First-principles data

Compound & Case & Theory & ΔE_ads(H₂O) at the HSE06-D4 level [eV] & ΔE_ads(NH₃) at the HSE06-D4 level [eV] & ΔEad(H₂O) − ΔEad(NH₃) from D4-corrected HSE06 [eV] \\
\hline
R-manganese dioxide & (100) slab & the study of adsorption in HSE06+D4 (starting from r²SCAN's structures) & -1.13 & -1.59 & 0.45 \\